DFT-PBEsol gives Sr₂HfSnO₆ [I4/m] a crystal density of 7.078 g/cm³, a mean nearest-neighbour distance of 2.164 Å, a lattice parameter a of 5.695 Å, a cell length c of 8.222 Å and an average Hf-site bond length (6 nearest neighbors) of 2.059 Å.
rev-vdW-DF2 gives TiMo₂WTe₈ [Pmm2] a crystal density of 7.815 g/cm³, a mean nearest-neighbour distance of 2.739 Å, a lattice parameter a of 3.568 Å, a lattice parameter b of 13.83 Å, a cell length c of 6.221 Å and an average W-site bond length (6 nearest neighbors) of 2.740 Å.
r2SCAN+rVV10 gives GaB5N5As [P3m1] a crystal density of 3.931 g/cm³, a mean nearest-neighbour distance of 1.679 Å, a lattice parameter a of 2.606 Å, a cell length c of 19.30 Å and an average As-site bond length (3 nearest neighbors) of 2.271 Å.
DFT (LDA) predicts that TaTi3C4 [P-43m] has a crystal density of 6.047 g/cm³, a mean nearest-neighbour distance of 2.024 Å, a lattice parameter a of 4.677 Å and an average Ta-site bond length (4 nearest neighbors) of 2.036 Å.
DFT-PBE gives HfSnO₄ [Cmmm] a crystal density of 7.867 g/cm³, a mean nearest-neighbour distance of 2.094 Å, a lattice parameter a of 6.848 Å, a lattice parameter b of 6.900 Å, a cell length c of 3.227 Å and a shortest interatomic distance involving Sn of 2.099 Å.
DFT-PBE predicts that PtRu₂ [I4/mmm] has a crystal density of 15.27 g/cm³, a mean nearest-neighbour distance of 2.642 Å, a lattice parameter a of 2.721 Å, a cell length c of 11.67 Å and an average Ru-site bond length (12 nearest neighbors) of 2.709 Å.
DFT-PBEsol gives Ba₂NbSnO₆ [P4/mmm] a crystal density of 6.753 g/cm³, a mean nearest-neighbour distance of 2.212 Å, a lattice parameter a of 4.148 Å, a cell length c of 8.319 Å and an average Nb-site bond length (6 nearest neighbors) of 2.036 Å.
DFT-PBEsol gives CaNaO₂ [P4/mmm] a crystal density of 2.959 g/cm³, a mean nearest-neighbour distance of 2.359 Å, a lattice parameter a of 3.363 Å, a cell length c of 4.717 Å and an average Na-site bond length (4 nearest neighbors) of 2.368 Å.